Simulation summary

ZrNbCAs [P-3m1] / GGA-PBEsol / second-order elastic constant C33: 350.1 GPa / second-order elastic constant C44: 175.4 GPa / νH: 0.229 / polycrystalline P-wave velocity: 7.022 km/s / isotropic aggregate VS: 4.161 km/s / Debye temperature from elastic constants: 557.3 K
Sc3CF3 [#148], 2D form, 1L / r2SCAN+D3(BJ) / E_f: -2.68 eV atom⁻¹
RbKPtTe2 [Imm2], Na substituting for Rb, 1 in 8 / HSE / a-axis length: 3.998 Å / b: 8.059 Å / length of lattice vector c: 10.54 Å / average distance from the dopant site to its 17 nearest neighbors: 4.042 Å / change in cell volume per atom: -1.246 %
In2Ga2PAs3 [#35] / B1WC / computed largest energy gap near the Fermi level: 0.821 eV / computed energy gap between occupied and unoccupied states: 0.821 eV
Hf2MoPd [#225], point defect V_Pd^×, 32-atom supercell, referenced to the pure elements / HSE (remark: doubtful: it includes the strain energy of another functional's geometry) / formation energy: 3.67 eV
Nb5S4 [I4/m] / GFN1-xTB (tight binding) / near-Fermi-level density of states (DOS, window half-width ≈ 0.4 eV): 1.336 states/eV per atom
Y6Se2S3 [#2], point defect Se_Y^× (next to 3 S and 3 Se), 33-atom supercell, referenced to the pure elements / LDA (remark: doubtful: it includes the strain energy of another functional's geometry) / formation energy: 2.76 eV
TiCoGe [#157], point defect Si_Ge (next to 6 Co and 3 Ti), 1/9 substitution / r²SCAN (remark: doubtful) / near-Fermi-level density of states (DOS, window half-width ≈ 0.4 eV): 0.511 states/eV per atom / spin polarization P close to the Fermi level: -0.14 % / net magnetic moment of the simulation cell (spin only): 3.394 Bohr magnetons / highest spin magnetic moment among all atomic sites: 1.199 Bohr magnetons
Hf5Se7Te3 [#8], point defect V_Te^× (site 1 of 3), 30-site supercell / HSE06+D3(BJ) / computed largest energy gap near the Fermi level: 0.930 eV / computed energy gap between occupied and unoccupied states: 0.000 eV
Ta5Pd(101) [#123], slab thickness = 12.4 Å / HISS+SOC (remark: doubtful: it includes the strain energy of another functional's geometry) / surface energy: 2.82 J/m²
Ga2Al4P3As3 [#6], point defect V_Al^× (site 2 of 4), 24-atom supercell, referenced to the pure elements / PET-OMat-S+D3(BJ) (machine-learned potential) / formation energy: 3.96 eV
thorium nitride iodide [#129] / TASK / me*: 0.82 mₑ
Sr2MnTeO6 [#87] / HSE (remark: not the ground state) / computed band gap: 2.12 eV
W3CrB4 [#44] / SG4 / computed band gap: 0.00 eV
Sc4Rh2PdZn [R-3m], neutral Zn vacancy, 32-atom cell / HSE / near-Fermi-level density of states (DOS, window half-width ≈ 0.4 eV): 0.453 states/eV per atom
ThTa2O7 [#12], point defect N_O (site 1 of 7), 1/28 substitution / GGA-PBEsol (remark: doubtful) / computed largest energy gap near the Fermi level: 1.871 eV
La6BiSb3Te2 [P-1], Ba substituting for La (next to 1 Bi, 3 Sb and 2 Te), 1 in 18 / r2SCAN+SOC (remark: doubtful: it includes the strain energy of another functional's geometry) / ΔE_sub: 0.22 eV
Cs2AgIrCl6(110) [#225], slab thickness = 7.1 Å / HSE / computed direct gap Eg,dir: 2.303 eV
In3Ga3P2As4 [P1], Se substituting for As (site 3 of 4), 1 in 8 / r²SCAN / computed largest energy gap near the Fermi level: 0.259 eV / computed energy gap between occupied and unoccupied states: 0.000 eV
MgAg5Bi2Se8 [#119], well-separated dopants / GGA-PBEsol / near-Fermi-level density of states (DOS, window half-width ≈ 0.4 eV): 0.508 states/eV per atom / defect pairing energy (negative when pairing is favourable): -0.024 eV
Pt2Pd2Sn [C2/m] / LDA (remark: doubtful: it includes the strain energy of another functional's geometry) / E_f: -0.33 eV atom⁻¹
In2AlNAs2(11-20) [#156], slab thickness = 5.9 Å / HSE / electron affinity (EA): 4.31 eV
MnAu5Cu2 [#55], point defect Mn_Au^× (site 2 of 3), 32-site supercell / r²SCAN / average outward breathing displacement of the defect's nearest neighbours: -0.030 Å / largest host-atom relaxation distance: 0.107 Å
Fe3Pd5 [#65] / PET-OMat-S (machine-learned potential) / GH: 94.93 GPa / isotropic Young's modulus in the Voigt–Reuss–Hill (VRH) scheme: 214.1 GPa / νH: 0.128 / polycrystalline P-wave velocity: 4.542 km/s / isotropic aggregate VS: 2.967 km/s / Debye temperature from elastic constants: 406.9 K